DFT results

1. CdPb$_{11}$Sn$_4$Te$_{16}$ [Cm]: HSEsol crystallographic density D$_x$ 7.87 g/cc, energy above the convex hull of competing phases 19 meV per atom
2. GeO$_4$Ti [P$\bar{4}$2$_1$m]: G0W0 from r2SCAN calculated G0W0 band gap 3.51 eV
3. Ce3Cu4Si4 [Immm]: r2SCAN crystallographic density D$_x$ 6.41 g/cc, energy above the convex hull of competing phases -3 meV per atom, cohesive energy per atom 4.82 eV/atom, density of states at the Fermi level 0.83 per eV per atom
4. O$_4$SnTi [I4$_1$md]: derived from a search for surface states (r2SCAN) surface-to-bulk band gap ratio (semilocal DFT) 86 %
5. Li12Fe4TaO3(HPO4)3(PO4)4(OH) [P1]: r2SCAN+U V/N 9.8 Å3/atom
6. TaNbO4 [Cmmm]: r2SCAN ΔE$_f$ -2.78 eV/atom
7. NaHf3Te6 [C2/m]: r2SCAN+rVV10 calculated E$_g$ 0.00 eV
8. O$_9$Ra$_3$Se$_2$ [P6$_3$/mmc]: r2SCAN net spin moment 0.00 μB/atom
9. OsS$_2$ [Pnnm]: r2SCAN ΔE$_f$ -0.47 eV/atom; vs experiment: OsS2 (Pa-3): formation enthalpy = -35 kcal/mol (298 K)
10. EuIn$_5$Ni [P4/mmm], beryllium interstitial: r2SCAN single-atom beryllium binding energy in the host -1.00 eV, relaxation volume of one Be interstitial 14.3 Å³, change in the cell's net magnetic moment due to a single beryllium interstitial 0.00 Bohr magnetons
11. Cu$_2$S$_2$SiTe$_2$Zn [C2]: r2SCAN+rVV10 crystallographic density D$_x$ 5.19 g/cc, cohesive energy per atom 3.64 eV/atom
12. Au$_2$BaGeSe$_4$ [C222$_1$]: r2SCAN+rVV10 crystallographic density D$_x$ 7.07 g/cc, energy above the convex hull of competing phases -4 meV per atom, cohesive energy per atom 3.88 eV/atom